Simulation summary

compound; symmetry; system; method; remark; result
orthorhombic ZrSi₃O₈; Cmmm; neutral Si vacancy defect (Vac_Si) (site 2 of 2), periodic cell with 24 atoms; PBEsol+SOC; doubtful: the moment doesn't fit the electron count, so bands are partly filled on this k-mesh; "total magnetization of the cell 1.892 Bohr magnetons; largest single-site spin moment (m_max) 0.564 Bohr magnetons; maximum magnitude of the site-projected orbital moment 0.006 Bohr magnetons"
h-barium titanate; -; Ru incorporated on the Ti sublattice (Ru_Ti) (site 1 of 2), sublattice concentration 1/6; N12-SX; -; "calculated energy gap between occupied and unoccupied states 1.120 eV; total magnetization of the cell 2 Bohr magnetons; largest single-site spin moment (m_max) 1.500 Bohr magnetons"
monoclinic La₄As₃Se; P2/c; neutral La vacancy defect (Vac_La) (next to 4 As and 2 Se), pure-element reservoirs, 32-atom supercell; SOGGA; doubtful: it includes the strain energy of another functional's geometry; formation energy 4.93 eV
cubic YbAl₂ (ytterbium dialuminide); Fd3̄m; neutral Al vacancy defect (Vac_Al), periodic cell with 24 atoms; BEEF-vdW; -; density of states N(E) averaged over approximately E_F ± 0.4 eV 0.478 states/eV per atom
alpha-molybdenum diboride; -; Ga incorporated on the Mo sublattice (Ga_Mo), sublattice concentration 1/8; DFT-r2SCAN; -; energy of substitution 2.77 eV
monoclinic ordered In₀.₂Ga₀.₂Al₀.₆Sb(010) surface; Cm; 6.6-Å-thick slab; HSE03; -; E_vac − E_CBM 4.63 eV
Ca6S5; C2/m; -; SOGGA; -; formation enthalpy -1.92 eV atom⁻¹
hexagonal Ni₆HfGe₆; P6/mmm; -; PET-OMat-S (machine-learned potential); -; formation enthalpy -0.33 eV atom⁻¹
Al6PAs4Sb; Pm; Ge substituting for Sb, 1 in 4; DFT-PBEsol; doubtful; energy of substitution 0.61 eV
trigonal Pd₂Si (palladium silicide); P31m; Cu incorporated on the Pd sublattice (Cu_Pd) (4-fold site), sublattice concentration 1/18; r2SCAN+rVV10; -; density of states N(E) averaged over approximately E_F ± 0.4 eV 0.173 states/eV per atom
Ta5Ru3; P4/mmm; -; DFT-PBEsol; -; calculated VBM–CBM gap 0.00 eV
tetragonal Ga₂BaGe₂(100) surface; I4/mmm; 17.8-Å-thick slab; r2SCAN+D3(BJ)-ATM; -; specific surface energy 0.63 J/m²
tetragonal NiCo₂Fe₂; I4mm; -; r2SCAN+rVV10; doubtful: it includes the strain energy of another functional's geometry; formation enthalpy -0.01 eV atom⁻¹
RbCaCO3F; P-6m2; (11-20) surface, 12.8 Å film; r2SCAN+D3(BJ)-ATM; -; valence band maximum below the vacuum level 5.82 eV
tetragonal In₈Au(100) surface; I4/mmm; 19.6-Å-thick slab; DFT-HSE06; doubtful: it includes the strain energy of another functional's geometry; specific surface energy 0.39 J/m²
trigonal ordered Hf₀.₅Ti₄.₅Ge₃; P312; Al incorporated on the Ge sublattice (Al_Ge), sublattice concentration 1/12; r2SCAN+SOC; doubtful: it includes the strain energy of another functional's geometry; energy of substitution 1.07 eV
orthorhombic Zn₅MnZr₆; Immm; -; r2SCAN+rVV10; doubtful: it includes the strain energy of another functional's geometry; formation enthalpy -0.27 eV atom⁻¹
Pd3Te4; Fd-3m; -; DFT-PBEsol; -; density of states N(E) averaged over approximately E_F ± 0.4 eV 0.561 states/eV per atom
orthorhombic ordered Cd₀.₄Hg₀.₆S₀.₆Se₀.₄; Imm2; -; DFT-PBEsol; -; lowest ω_opt(Γ) (< 0 if imaginary) 22.02 cm^-1
orthorhombic WNb₂SiGe; Pmc2₁; -; vdW-DF3-opt1; -; "density of states N(E) averaged over approximately E_F ± 0.4 eV 0.606 states/eV per atom; mixing energy relative to Nb₂WSi₂ and Nb₂WGe₂ in the P4/mbm structure 0.767 meV atom⁻¹"
ScAuZnAl; F-43m; -; DFT-r2SCAN; -; "lattice parameter along the a axis 6.459 Å; mass density 8.242 g/cm3; average nearest-neighbor distance 2.797 Å; shortest interatomic contact 2.797 Å"
Zr3Au2Zn4; -; (001) film, about 14 Å thick ({10-11} on the underlying hexagonal axes), with Hg for the outermost Zn; DFT-r2SCAN; -; density of states N(E) averaged over approximately E_F ± 0.2 eV 0.559 states/eV per atom
tetragonal ordered Hf₀.₅Ti₀.₅CuGe₂; P4mm; neutral Ti vacancy defect (Vac_Ti), pure-element reservoirs, 32-atom supercell; DFT-PBEsol; -; formation energy 3.08 eV
monoclinic ordered Mg₀.₂₅Zn₀.₇₅WO₄; C2; -; DFT-r2SCAN; -; formation enthalpy -2.28 eV atom⁻¹